First-principles data

[r2SCAN] tetragonal La3Cu4As4O2 in I4/mmm: states at the Fermi level = 0.23 per eV per atom
[r2SCAN] YSc3Ga4 in P4/mmm: states at the Fermi level = 0.42 per eV per atom
[r2SCAN] rhombohedral Zr2Pt2Zn15 in R-3m: states at the Fermi level = 0.30 per eV per atom
[r2SCAN+rVV10] K2LaPaTe4 in P2/m: states at the Fermi level = 0.28 per eV per atom
[r2SCAN] rhombohedral La2Mg2Ni15 in R-3m: states at the Fermi level = 0.82 per eV per atom
[r2SCAN] orthorhombic Ba8PdAu2N in Cmmm: states at the Fermi level = 0.72 per eV per atom
[r2SCAN] tetragonal RhPdPt6 in P4/mmm: states at the Fermi level = 1.17 per eV per atom
[r2SCAN+rVV10] Ag5Cl7 in P-1: states at the Fermi level = 0.31 per eV per atom
[r2SCAN] orthorhombic BaAg2AuIn in Imm2: states at the Fermi level = 0.36 per eV per atom
[r2SCAN] orthorhombic Co2N (dicobalt nitride) in Cmmm: states at the Fermi level = 0.28 per eV per atom
[r2SCAN] tetragonal Ca2Pd3Ga4Si in P-4m2: states at the Fermi level = 0.40 per eV per atom
[r2SCAN] orthorhombic Y2Au3Sn in Pmm2: states at the Fermi level = 0.43 per eV per atom
[r2SCAN] Nb6IrSn in Pm-3: states at the Fermi level = 1.01 per eV per atom
[r2SCAN] tetragonal Ba2PdGa3Ge4 in P-4m2: states at the Fermi level = 0.31 per eV per atom
[r2SCAN] monoclinic Hf2PdGe2 in C2/m: states at the Fermi level = 0.44 per eV per atom
[r2SCAN] cubic HfFePdAl in F-43m: states at the Fermi level = 0.46 per eV per atom